Relaxed structures from a DFT study of BaSnO3 (Pm-3m); cubic perovskite structure, in tension along [100]

They can include metastable forms, forms that only their symmetry keeps from distorting, and reference structures, such as a clean host or a free molecule. Many lattices were held, and may come from another functional.

The crystal (BaSnO3), relaxed in r2SCAN with its tensile strain held at 1% and its other strains free:
{"group": "P4/mmm", "cell": {"a": 4.123, "c": 4.174}, "sites": [["Ba", "1a", 0, 0, 0], ["O", "1c", 0.5, 0.5, 0], ["O", "2e", 0, 0.5, 0.5], ["Sn", "1d", 0.5, 0.5, 0.5]]}

The crystal (BaSnO3), relaxed in r2SCAN with its tensile strain held at 2.5% and its other strains free:
{"group": "P4/mmm", "cell": {"a": 4.11, "c": 4.236}, "sites": [["Ba", "1a", 0, 0, 0], ["O", "1c", 0.5, 0.5, 0], ["O", "2e", 0, 0.5, 0.5], ["Sn", "1d", 0.5, 0.5, 0.5]]}

The crystal (BaSnO3), relaxed in r2SCAN with its tensile strain held at 5% and its other strains free:
{"group": "P4/mmm", "cell": {"a": 4.089, "c": 4.34}, "sites": [["Ba", "1a", 0, 0, 0], ["O", "1c", 0.5, 0.5, 0], ["O", "2e", 0, 0.5, 0.5], ["Sn", "1d", 0.5, 0.5, 0.5]]}

The crystal (BaSnO3), relaxed in r2SCAN with its tensile strain held at 7.5% and its other strains free:
{"group": "P4/mmm", "cell": {"a": 4.07, "c": 4.443}, "sites": [["Ba", "1a", 0, 0, 0], ["O", "1c", 0.5, 0.5, 0], ["O", "2e", 0, 0.5, 0.5], ["Sn", "1d", 0.5, 0.5, 0.5]]}

The crystal (BaSnO3), relaxed in r2SCAN with its tensile strain held at 10% and its other strains free:
{"group": "P4/mmm", "cell": {"a": 4.052, "c": 4.546}, "sites": [["Ba", "1a", 0, 0, 0], ["O", "1c", 0.5, 0.5, 0], ["O", "2e", 0, 0.5, 0.5], ["Sn", "1d", 0.5, 0.5, 0.5]]}

The crystal (BaSnO3), relaxed in r2SCAN with its tensile strain held at 12.5% and its other strains free:
{"group": "P4/mmm", "cell": {"a": 4.037, "c": 4.65}, "sites": [["Ba", "1a", 0, 0, 0], ["O", "1c", 0.5, 0.5, 0], ["O", "2e", 0, 0.5, 0.5], ["Sn", "1d", 0.5, 0.5, 0.5]]}

The crystal (BaSnO3), relaxed in r2SCAN with its tensile strain held at 15% and its other strains free:
{"group": "P4/mmm", "cell": {"a": 4.023, "c": 4.753}, "sites": [["Ba", "1a", 0, 0, 0], ["O", "1c", 0.5, 0.5, 0], ["O", "2e", 0, 0.5, 0.5], ["Sn", "1d", 0.5, 0.5, 0.5]]}

The crystal (BaSnO3), relaxed in r2SCAN with its tensile strain held at 17.5% and its other strains free:
{"group": "P4/mmm", "cell": {"a": 4.009, "c": 4.856}, "sites": [["Ba", "1a", 0, 0, 0], ["O", "1c", 0.5, 0.5, 0], ["O", "2e", 0, 0.5, 0.5], ["Sn", "1d", 0.5, 0.5, 0.5]]}

The crystal (BaSnO3), relaxed in r2SCAN with its tensile strain held at 20% and its other strains free:
{"group": "P4/mmm", "cell": {"a": 3.997, "c": 4.96}, "sites": [["Ba", "1a", 0, 0, 0], ["O", "1c", 0.5, 0.5, 0], ["O", "2e", 0, 0.5, 0.5], ["Sn", "1d", 0.5, 0.5, 0.5]]}

The crystal (BaSnO3), relaxed in r2SCAN with its tensile strain held at 25% and its other strains free:
{"group": "P4/mmm", "cell": {"a": 3.976, "c": 5.166}, "sites": [["Ba", "1a", 0, 0, 0], ["O", "1c", 0.5, 0.5, 0], ["O", "2e", 0, 0.5, 0.5], ["Sn", "1d", 0.5, 0.5, 0.5]]}

The crystal (BaSnO3), relaxed in r2SCAN with its tensile strain held at 27.5% and its other strains free:
{"group": "P4/mmm", "cell": {"a": 3.966, "c": 5.27}, "sites": [["Ba", "1a", 0, 0, 0], ["O", "1c", 0.5, 0.5, 0], ["O", "2e", 0, 0.5, 0.5], ["Sn", "1d", 0.5, 0.5, 0.5]]}

The crystal (BaSnO3), relaxed in r2SCAN with its tensile strain held at 30% and its other strains free:
{"group": "P4/mmm", "cell": {"a": 3.96, "c": 5.373}, "sites": [["Ba", "1a", 0, 0, 0], ["O", "1c", 0.5, 0.5, 0], ["O", "2e", 0, 0.5, 0.5], ["Sn", "1d", 0.5, 0.5, 0.5]]}

The crystal (BaSnO3), relaxed in r2SCAN with its tensile strain held at 22.5% and its other strains free:
{"group": "P4/mmm", "cell": {"a": 3.986, "c": 5.063}, "sites": [["Ba", "1a", 0, 0, 0], ["O", "1c", 0.5, 0.5, 0], ["O", "2e", 0, 0.5, 0.5], ["Sn", "1d", 0.5, 0.5, 0.5]]}

The crystal (BaSnO3), relaxed in PBEsol with its tensile strain held at 1% and its other strains free:
{"group": "P4/mmm", "cell": {"a": 4.113, "c": 4.163}, "sites": [["Ba", "1a", 0, 0, 0], ["O", "1c", 0.5, 0.5, 0], ["O", "2e", 0, 0.5, 0.5], ["Sn", "1d", 0.5, 0.5, 0.5]]}

The crystal (BaSnO3), relaxed in PBEsol with its tensile strain held at 2.5% and its other strains free:
{"group": "P4/mmm", "cell": {"a": 4.099, "c": 4.225}, "sites": [["Ba", "1a", 0, 0, 0], ["O", "1c", 0.5, 0.5, 0], ["O", "2e", 0, 0.5, 0.5], ["Sn", "1d", 0.5, 0.5, 0.5]]}

The crystal (BaSnO3), relaxed in PBEsol with its tensile strain held at 5% and its other strains free:
{"group": "P4/mmm", "cell": {"a": 4.079, "c": 4.328}, "sites": [["Ba", "1a", 0, 0, 0], ["O", "1c", 0.5, 0.5, 0], ["O", "2e", 0, 0.5, 0.5], ["Sn", "1d", 0.5, 0.5, 0.5]]}

The crystal (BaSnO3), relaxed in PBEsol with its tensile strain held at 7.5% and its other strains free:
{"group": "P4/mmm", "cell": {"a": 4.061, "c": 4.431}, "sites": [["Ba", "1a", 0, 0, 0], ["O", "1c", 0.5, 0.5, 0], ["O", "2e", 0, 0.5, 0.5], ["Sn", "1d", 0.5, 0.5, 0.5]]}

The crystal (BaSnO3), relaxed in PBEsol with its tensile strain held at 10% and its other strains free:
{"group": "P4/mmm", "cell": {"a": 4.044, "c": 4.534}, "sites": [["Ba", "1a", 0, 0, 0], ["O", "1c", 0.5, 0.5, 0], ["O", "2e", 0, 0.5, 0.5], ["Sn", "1d", 0.5, 0.5, 0.5]]}

The crystal (BaSnO3), relaxed in PBEsol with its tensile strain held at 12.5% and its other strains free:
{"group": "P4/mmm", "cell": {"a": 4.03, "c": 4.637}, "sites": [["Ba", "1a", 0, 0, 0], ["O", "1c", 0.5, 0.5, 0], ["O", "2e", 0, 0.5, 0.5], ["Sn", "1d", 0.5, 0.5, 0.5]]}

The crystal (BaSnO3), relaxed in PBEsol with its tensile strain held at 15% and its other strains free:
{"group": "P4/mmm", "cell": {"a": 4.017, "c": 4.74}, "sites": [["Ba", "1a", 0, 0, 0], ["O", "1c", 0.5, 0.5, 0], ["O", "2e", 0, 0.5, 0.5], ["Sn", "1d", 0.5, 0.5, 0.5]]}

The crystal (BaSnO3), relaxed in PBEsol with its tensile strain held at 17.5% and its other strains free:
{"group": "P4/mmm", "cell": {"a": 4.005, "c": 4.843}, "sites": [["Ba", "1a", 0, 0, 0], ["O", "1c", 0.5, 0.5, 0], ["O", "2e", 0, 0.5, 0.5], ["Sn", "1d", 0.5, 0.5, 0.5]]}

The crystal (BaSnO3), relaxed in PBEsol with its tensile strain held at 20% and its other strains free:
{"group": "P4/mmm", "cell": {"a": 3.993, "c": 4.946}, "sites": [["Ba", "1a", 0, 0, 0], ["O", "1c", 0.5, 0.5, 0], ["O", "2e", 0, 0.5, 0.5], ["Sn", "1d", 0.5, 0.5, 0.5]]}

The crystal (BaSnO3), relaxed in PBEsol with its tensile strain held at 25% and its other strains free:
{"group": "P4/mmm", "cell": {"a": 3.973, "c": 5.152}, "sites": [["Ba", "1a", 0, 0, 0], ["O", "1c", 0.5, 0.5, 0], ["O", "2e", 0, 0.5, 0.5], ["Sn", "1d", 0.5, 0.5, 0.5]]}

The crystal (BaSnO3), relaxed in PBEsol with its tensile strain held at 27.5% and its other strains free:
{"group": "P4/mmm", "cell": {"a": 3.964, "c": 5.255}, "sites": [["Ba", "1a", 0, 0, 0], ["O", "1c", 0.5, 0.5, 0], ["O", "2e", 0, 0.5, 0.5], ["Sn", "1d", 0.5, 0.5, 0.5]]}

The crystal (BaSnO3), relaxed in PBEsol with its tensile strain held at 30% and its other strains free:
{"group": "P4/mmm", "cell": {"a": 3.956, "c": 5.359}, "sites": [["Ba", "1a", 0, 0, 0], ["O", "1c", 0.5, 0.5, 0], ["O", "2e", 0, 0.5, 0.5], ["Sn", "1d", 0.5, 0.5, 0.5]]}

The crystal (BaSnO3), relaxed in PBEsol with its tensile strain held at 22.5% and its other strains free:
{"group": "P4/mmm", "cell": {"a": 3.983, "c": 5.049}, "sites": [["Ba", "1a", 0, 0, 0], ["O", "1c", 0.5, 0.5, 0], ["O", "2e", 0, 0.5, 0.5], ["Sn", "1d", 0.5, 0.5, 0.5]]}

The crystal (BaSnO3), relaxed in RPBE with the lattice free:
{"group": "Pm-3m", "cell": {"a": 4.216}, "sites": [["Ba", "1a", 0, 0, 0], ["O", "3c", 0, 0.5, 0.5], ["Sn", "1b", 0.5, 0.5, 0.5]]}

The crystal (BaSnO3), relaxed in RPBE with its tensile strain held at 1% and its other strains free:
{"group": "P4/mmm", "cell": {"a": 4.206, "c": 4.258}, "sites": [["Ba", "1a", 0, 0, 0], ["O", "1c", 0.5, 0.5, 0], ["O", "2e", 0, 0.5, 0.5], ["Sn", "1d", 0.5, 0.5, 0.5]]}

The crystal (BaSnO3), relaxed in RPBE with its tensile strain held at 2.5% and its other strains free:
{"group": "P4/mmm", "cell": {"a": 4.193, "c": 4.321}, "sites": [["Ba", "1a", 0, 0, 0], ["O", "1c", 0.5, 0.5, 0], ["O", "2e", 0, 0.5, 0.5], ["Sn", "1d", 0.5, 0.5, 0.5]]}

The crystal (BaSnO3), relaxed in RPBE with its tensile strain held at 5% and its other strains free:
{"group": "P4/mmm", "cell": {"a": 4.173, "c": 4.427}, "sites": [["Ba", "1a", 0, 0, 0], ["O", "1c", 0.5, 0.5, 0], ["O", "2e", 0, 0.5, 0.5], ["Sn", "1d", 0.5, 0.5, 0.5]]}

The crystal (BaSnO3), relaxed in RPBE with its tensile strain held at 7.5% and its other strains free:
{"group": "P4/mmm", "cell": {"a": 4.154, "c": 4.532}, "sites": [["Ba", "1a", 0, 0, 0], ["O", "1c", 0.5, 0.5, 0], ["O", "2e", 0, 0.5, 0.5], ["Sn", "1d", 0.5, 0.5, 0.5]]}

The crystal (BaSnO3), relaxed in RPBE with its tensile strain held at 10% and its other strains free:
{"group": "P4/mmm", "cell": {"a": 4.135, "c": 4.637}, "sites": [["Ba", "1a", 0, 0, 0], ["O", "1c", 0.5, 0.5, 0], ["O", "2e", 0, 0.5, 0.5], ["Sn", "1d", 0.5, 0.5, 0.5]]}

The crystal (BaSnO3), relaxed in RPBE with its tensile strain held at 12.5% and its other strains free:
{"group": "P4/mmm", "cell": {"a": 4.12, "c": 4.743}, "sites": [["Ba", "1a", 0, 0, 0], ["O", "1c", 0.5, 0.5, 0], ["O", "2e", 0, 0.5, 0.5], ["Sn", "1d", 0.5, 0.5, 0.5]]}

The crystal (BaSnO3), relaxed in RPBE with its tensile strain held at 15% and its other strains free:
{"group": "P4/mmm", "cell": {"a": 4.104, "c": 4.848}, "sites": [["Ba", "1a", 0, 0, 0], ["O", "1c", 0.5, 0.5, 0], ["O", "2e", 0, 0.5, 0.5], ["Sn", "1d", 0.5, 0.5, 0.5]]}

The crystal (BaSnO3), relaxed in RPBE with its tensile strain held at 17.5% and its other strains free:
{"group": "P4/mmm", "cell": {"a": 4.092, "c": 4.953}, "sites": [["Ba", "1a", 0, 0, 0], ["O", "1c", 0.5, 0.5, 0], ["O", "2e", 0, 0.5, 0.5], ["Sn", "1d", 0.5, 0.5, 0.5]]}

The crystal (BaSnO3), relaxed in RPBE with its tensile strain held at 20% and its other strains free:
{"group": "P4/mmm", "cell": {"a": 4.078, "c": 5.059}, "sites": [["Ba", "1a", 0, 0, 0], ["O", "1c", 0.5, 0.5, 0], ["O", "2e", 0, 0.5, 0.5], ["Sn", "1d", 0.5, 0.5, 0.5]]}

The crystal (BaSnO3), relaxed in RPBE with its tensile strain held at 25% and its other strains free:
{"group": "P4/mmm", "cell": {"a": 4.056, "c": 5.27}, "sites": [["Ba", "1a", 0, 0, 0], ["O", "1c", 0.5, 0.5, 0], ["O", "2e", 0, 0.5, 0.5], ["Sn", "1d", 0.5, 0.5, 0.5]]}

The crystal (BaSnO3), relaxed in RPBE with its tensile strain held at 27.5% and its other strains free:
{"group": "P4/mmm", "cell": {"a": 4.047, "c": 5.375}, "sites": [["Ba", "1a", 0, 0, 0], ["O", "1c", 0.5, 0.5, 0], ["O", "2e", 0, 0.5, 0.5], ["Sn", "1d", 0.5, 0.5, 0.5]]}

The crystal (BaSnO3), relaxed in RPBE with its tensile strain held at 22.5% and its other strains free:
{"group": "P4/mmm", "cell": {"a": 4.067, "c": 5.164}, "sites": [["Ba", "1a", 0, 0, 0], ["O", "1c", 0.5, 0.5, 0], ["O", "2e", 0, 0.5, 0.5], ["Sn", "1d", 0.5, 0.5, 0.5]]}
